Simulation summary

Formula; Space group; System; Functional; Remark; Result
SnGeSSe3; P2_1/m, #11; two-dimensional structure, 1 layer thick; LDA; -; computed E_gap 0.22 eV
Al2Cu3CoHf2; P3m1, #156; substitutional cadmium on the copper site (Cd_{Cu}) (next to 3 Al, 3 Co, 1 Cu and 4 Hf), 1 in every 12 substituted; LDA; doubtful: it includes the strain energy of another functional's geometry; ΔE_sub 1.13 eV
Mo3Hf2Si4; P2_1/c, #14; -; HSE; -; computed E_gap 0.00 eV
La8Ge5Bi; I-4, #82; -; GGA-PBEsol; -; mean density of states in a window of roughly ±0.4 eV centred on EF 0.645 states/eV per atom
Ta2NbSi2; P4/mbm; -; LDA; -; mean density of states in a window of roughly ±0.4 eV centred on EF 0.567 states/eV per atom
Sc2IrCu; Fm-3m; Zr substituting for Sc, 1 in 16; r²SCAN; -; mean density of states in a window of roughly ±0.4 eV centred on EF 0.560 states/eV per atom
Rh6SrSbAs3; P-6m2, #187; neutral antimony antisite on the rhodium site (Sb_{Rh}) (11-fold site), calculated in a cell of 33 atoms; HISS; -; mean density of states in a window of roughly ±0.4 eV centred on EF 0.365 states/eV per atom
Al2YLa; P4/mmm, #123; substitutional germanium on the aluminum site (Ge_{Al}), 1 in every 16 substituted; r²SCAN+SOC; -; ΔE_sub -0.59 eV
Sn2Al3FeY3; P-62m, #189; (10-10) face, 18.6 Å thick; HSEsol; -; mean density of states in a window of roughly ±0.2 eV centred on EF 0.246 states/eV per atom
AlMnSi; P4/nmm, #129; substitutional indium on the aluminum site (In_{Al}), 1 in every 8 substituted; PET-OMat-S (machine-learned potential); -; ΔE_sub 1.06 eV
MnCo4Pd; P2/m; (110) surface, 8.9 Å film; HSE; -; "mean density of states in a window of roughly ±0.2 eV centred on EF 0.274 states/eV per atom; spin polarization ratio near the Fermi energy -21.13 %; maximum spin magnetic moment on a single atom 4.231 Bohr magnetons"
Cu8Ag8PO11; C222, #21; -; r²SCAN; doubtful: the cells may be in different spin or electronic states, so their differences needn't come from the stated change; mean density of states in a window of roughly ±0.4 eV centred on EF 0.311 states/eV per atom
thallium(I) orthophosphate; P6_3, #173; -; GGA-PBEsol; -; mean atomic volume 19.3 Å3/atom
AlGaN2; Pna2_1, #33; (010) face, 15.7 Å thick; LDA; -; computed E_gap 2.63 eV
Al5NiTi; R3m, #160; -; HSE; -; mean density of states in a window of roughly ±0.4 eV centred on EF 0.388 states/eV per atom
MnN2Cl2; C2/m, #12; neutral vacancy on the nitrogen sublattice (V_{N}), calculated in a cell of 35 atoms; rVV10; "not the ground state; doubtful: the cell isn't fully relaxed"; "net μ_spin per cell 38 Bohr magnetons; maximum spin magnetic moment on a single atom 4.500 Bohr magnetons"